Calculations on hexagonal ThIrP [P-6m2, No. 187] with DFT-r2SCAN yield a width of the hyperbolic range of photon energy of 0.00 eV, a chroma C* of 10, a lightness L* of 70, a redness a* of 9, a yellowness b* of 5 and a least plasma energy over polarisations of 2.86 eV. With DFT-r2SCAN, we obtain for tetragonal Mg2HgAl [P4/mmm, No. 123] a width of the hyperbolic range of photon energy of 0.00 eV, a chroma C* of 6, a lightness L* of 88, a redness a* of 4, a yellowness b* of -4 and a least plasma energy over polarisations of 8.70 eV. With DFT-r2SCAN, we obtain for alpha-TiNI [Pmmn] a width of the hyperbolic range of photon energy of 0.00 eV, a chroma C* of 3, a lightness L* of 65, a redness a* of 2, a yellowness b* of -3 and a share of sunlight that a flat surface absorbs of 68 %. Calculations on trigonal NaTi2NbS6 [P-31m, No. 162] with r2SCAN+rVV10 yield a width of the hyperbolic range of photon energy of 0.52 eV, a chroma C* of 27, a lightness L* of 63, a redness a* of 11, a yellowness b* of 25 and a least plasma energy over polarisations of 0.65 eV.